CoFe in Cmmm | rSCAN | mean density of states in a window of roughly ±0.2 eV centred on EF: 0.520 states/eV per atom | Fermi-surface average of vF: 5.530 10⁵ m/s | spin polarisation in the vicinity of the Fermi level: -48.93 % | highest spin magnetic moment among all atomic sites: 2.774 μ_B; vs experiment: CoFe (Pm-3m): ordered moment = 2.9 μB (for Fe)
PbZnSSe in P3m1, +3% uniaxial strain along [0001] | DFT-LDA | V/N: 24 Å3/atom